First-principles data

## Co2O8OsPa in Cmmm
r2SCAN+U results
energy separation to the next valence band of the same spin: 0.48 eV

## CoNi2V in I-4m2
r²SCAN results
average interband ε₂ between 800 and 2500 nm: 41

## AtBiO in P4/nmm
r2SCAN+rVV10 results
ab-plane hole mass: 0.36 mₑ
mh* along c: 8.8 mₑ

## ClRhSe in P3m1
r2SCAN+rVV10 results
energy above hull (E_hull): 0.0 meV/atom
E_coh per atom: 4.04 eV per atom
crystal density: 5.82 g/cm^3

## F8Sb2V in C2/c
r2SCAN+U shifted to the HSE06 gap results
long-wavelength refractive index: 1.55
high-frequency dielectric constant: 2.41
index of refraction n for 589 nm light: 1.58
birefringence Δn at long wavelengths: 0.028
birefringence Δn at 589 nm: 0.030
Abbe number (νd): 30

## Ba2Ga7Sn in P-4m2
r²SCAN results
volume per atom: 23.6 Å3/atom

## BiMnNbO5 in P-1
r2SCAN+U results
electric field gradient (EFG) Vzz at bismuth nuclei: -74.2 ×10²¹ V/m²
ηQ(Bi): 0.26
magnitude of the Bi quadrupole coupling constant: 757 MHz
highest Bi NQR frequency: 125 MHz
electric field gradient (EFG) Vzz at manganese nuclei: 2.02 ×10²¹ V/m²
ηQ(Mn): 0.08

## Co3Cr3O16Sb2 in P1
r2SCAN+U results
electron DOS mass mde: 7.0 mₑ
NC (300 K): 4.6e+20 per cm³
gap to the next-higher conduction band in the same spin channel: 0.01 eV
energy distance to the bottom of the conduction band of opposite spin: 0.56 eV
mh*: 5.2 mₑ
DOS effective mass m*_DOS (holes): 5.5 mₑ

## ordered BaSe1.5S0.5 in P1
r2SCAN+rVV10 results
energy above hull (E_hull): 24 meV/atom
E_coh per atom: 4.24 eV per atom
crystal density: 4.69 g/cm^3

## Ga6InMg in Pmm2
r²SCAN results
N_5s(EF) of In in states/(eV·In atom): 0.12
N_5p(EF) of In in states/(eV·In atom): 0.25
N_4s(EF) of Ga in states/(eV·Ga atom): 0.086
N_4p(EF) of Ga in states/(eV·Ga atom): 0.28

## Mo2O7Y2 in I4_1/a
r2SCAN+U results
effective valence band density of states (300 K): 1.8e+20 per cm³
energy separation to the next valence band of the same spin: 0.04 eV
absolute VBM↑–VBM↓ separation: 1.97 eV

## C10H10CdCl2N2 in P2_1/c
HSE results
calculated Eg: 4.66 eV

## C18H20B2F6MnN12Sb in P-1
r2SCAN+rVV10 shifted to the HSE06 gap results
long-wavelength refractive index: 1.66
high-frequency dielectric constant: 2.74
index of refraction n for 589 nm light: 1.68
birefringence Δn at long wavelengths: 0.129
birefringence Δn at 589 nm: 0.136
Abbe number (νd): 44

## Ga5LaRu2 in Immm
r²SCAN results
volume per atom: 18.3 Å3/atom

## Ge2InSm2 in P4/mbm
r²SCAN results
Re εr at 633 nm wavelength: 3.5
absorptive part ε2 of the complex permittivity for 633 nm light: 26

## Bi3Ca4La2O2 in I4/mmm
r2SCAN+rVV10 results
Fermi-level density of states g(EF) in the presence of SOC: 0.28 per eV per atom